Computed values

## Ag2MgHgAs2S6 (P1), +1.5% uniaxial strain along [100]
DFT-r2SCAN results
longest S bond length in the first coordination shell: 2.893 Å
average lateral strain: -0.473 %

## orthorhombic ordered In0.75Ga0.25Te0.875S0.125 (Amm2, No. 38), -1% uniaxial strain along [100]
DFT-r2SCAN results
longest S bond length in the first coordination shell: 2.494 Å
average lateral strain: 0.277 %

## orthorhombic manganous sulfide (Cmc21, No. 36), -1.5% uniaxial strain along [100]
DFT-PBE results
longest S bond length in the first coordination shell: 2.377 Å
average lateral strain: 0.485 %

## HgZnS2 (Cm), -0.75% biaxial strain in the (010) plane
DFT-r2SCAN results
longest S bond length in the first coordination shell: 2.553 Å
ε_⊥ (normal to the (010) plane): 0.803 %

## monoclinic niobium tungsten sulfide NbWS4 (Cm, No. 8), -2.4% biaxial strain in the (100) plane
PBE+D3(BJ) results
longest S bond length in the first coordination shell: 2.442 Å
ε_⊥ (normal to the (100) plane): 0.708 %

## monoclinic magnesium zinc sulfide Mg5ZnS6 (C2/m, No. 12), -1% uniaxial strain along [100]
DFT-r2SCAN results
longest S bond length in the first coordination shell: 2.604 Å
average lateral strain: 0.211 %

## orthorhombic strontium zinc sulfide Sr2ZnS3 (Pnma, No. 62)
DFT-PBE results
longest S bond length in the first coordination shell: 2.422 Å

## stephanite (Ag5SbS4)
DFT-PBEsol results
longest S bond length in the first coordination shell: 2.868 Å

## monoclinic WSSe (Cm, No. 8), +0.8% biaxial strain in the (100) plane
PBE+D3(BJ) results
longest S bond length in the first coordination shell: 2.425 Å
ε_⊥ (normal to the (100) plane): -0.286 %

## monoclinic ordered ZnSe0.5S0.25Te0.25 (Pm, No. 6), -1.5% biaxial strain in the (010) plane
DFT-PBEsol results
longest S bond length in the first coordination shell: 2.377 Å
ε_⊥ (normal to the (010) plane): 1.182 %

## monoclinic SiSI2 (C2/m, No. 12), +3% uniaxial strain along [010]
rVV10 results
longest S bond length in the first coordination shell: 2.073 Å
average lateral strain: -1.344 %

## ZrPtS4 (P2/m), -2% uniaxial strain along [010]
PBE+D3(BJ) results
longest S bond length in the first coordination shell: 2.548 Å
average lateral strain: 0.608 %

## AgAuS (Fddd)
DFT-PBEsol results
longest S bond length in the first coordination shell: 2.307 Å

## monoclinic ordered GeS0.25Se0.5Te0.25 (Pm, No. 6), -1.5% uniaxial strain along [010]
rev-vdW-DF2 results
longest S bond length in the first coordination shell: 2.509 Å
average lateral strain: 0.666 %

## monoclinic ordered W0.75Mo0.25SSe (Cm, No. 8), -1.6% biaxial strain in the (100) plane
PBE+D3(BJ) results
longest S bond length in the first coordination shell: 2.397 Å
ε_⊥ (normal to the (100) plane): 0.599 %

## orthorhombic titanium tin sulfide TiSnS4 (Imma, No. 74), -0.75% biaxial strain in the (100) plane
DFT-PBE results
longest S bond length in the first coordination shell: 2.626 Å
ε_⊥ (normal to the (100) plane): 0.321 %

## monoclinic ordered SnS0.5Se1.5 (Pm, No. 6), +2.4% uniaxial strain along [001]
PBE+D3(BJ) results
longest S bond length in the first coordination shell: 2.645 Å
average lateral strain: -0.784 %

## orthorhombic ordered PbS0.125Se0.875 (Amm2, No. 38)
rev-vdW-DF2 results
longest S bond length in the first coordination shell: 3.166 Å

## MnCoTe2S2 (Pm), +2.4% biaxial strain in the (001) plane
DFT-PBE results
remark: doubtful
longest S bond length in the first coordination shell: 2.851 Å
ε_⊥ (normal to the (001) plane): -0.757 %

## WReS2Se2 (Pm), +1.5% biaxial strain in the (001) plane
PBE+D3(BJ) results
longest S bond length in the first coordination shell: 2.443 Å
ε_⊥ (normal to the (001) plane): -0.977 %

## monoclinic Pb6S3Se2Te (P2/m, No. 10), -2% uniaxial strain along [100]
DFT-PBEsol results
longest S bond length in the first coordination shell: 3.050 Å
average lateral strain: 0.666 %

## Sn2SbS2I3 (Cmcm)
rev-vdW-DF2 results
longest S bond length in the first coordination shell: 2.813 Å

## monoclinic HfSnS2Se2 (Pm, No. 6), +2.4% biaxial strain in the (100) plane
PBE+D3(BJ) results
longest S bond length in the first coordination shell: 2.794 Å
ε_⊥ (normal to the (100) plane): -3.195 %

## orthorhombic barium zinc oxysulfide (Cmcm, No. 63), -1% uniaxial strain along [100]
DFT-r2SCAN results
longest S bond length in the first coordination shell: 2.316 Å
average lateral strain: 0.291 %

## orthorhombic HfW3S4O4 (Cmmm, No. 65), +1.5% biaxial strain in the (001) plane
DFT-PBE results
longest S bond length in the first coordination shell: 2.483 Å
ε_⊥ (normal to the (001) plane): -1.169 %

## orthorhombic AgGaOS (Pmm2, No. 25), -3.6% biaxial strain in the (010) plane
DFT-PBEsol results
longest S bond length in the first coordination shell: 2.478 Å
ε_⊥ (normal to the (010) plane): 3.714 %

## monoclinic ordered GeS0.25Se1.75 (C2, No. 5), +1% biaxial strain in the (010) plane
DFT-r2SCAN results
longest S bond length in the first coordination shell: 2.249 Å
ε_⊥ (normal to the (010) plane): -0.509 %

## AuCu2AsSe3S (Cm), +3% uniaxial strain along [001]
DFT-PBE results
remark: doubtful
longest S bond length in the first coordination shell: 2.537 Å

## monoclinic Pb6S5Se (C2/m, No. 12), -1.5% biaxial strain in the (100) plane
DFT-PBEsol results
longest S bond length in the first coordination shell: 2.974 Å
ε_⊥ (normal to the (100) plane): 1.178 %

## Hf3ZrS8 (C2/m), -1.5% biaxial strain in the (100) plane
PBE+D3(BJ) results
longest S bond length in the first coordination shell: 2.543 Å
ε_⊥ (normal to the (100) plane): 0.543 %

## monoclinic thallium titanium sulfide TlTi5S8 (C2/m, No. 12), +2.4% biaxial strain in the (001) plane
DFT-r2SCAN results
longest S bond length in the first coordination shell: 2.544 Å
ε_⊥ (normal to the (001) plane): -2.278 %

## orthorhombic germanium(II) sulfide, +3% biaxial strain in the (100) plane
rev-vdW-DF2 results
longest S bond length in the first coordination shell: 2.482 Å
ε_⊥ (normal to the (100) plane): -1.521 %